Simulation summary

DFT (r2SCAN) run on orthorhombic NpAl4 [Imma] (remark: not the ground state) finished: electronic density of states near the Fermi level (within about 0.2 eV) = 0.367 states/eV per atom, spin polarisation near the Fermi level = 16.16 %, largest on-site spin moment = 3.578 μB
HSEsol run on ScAgAs2 [P4/nmm], (101) surface, 10.7 Å film finished: electronic density of states near the Fermi level (within about 0.2 eV) = 0.262 states/eV per atom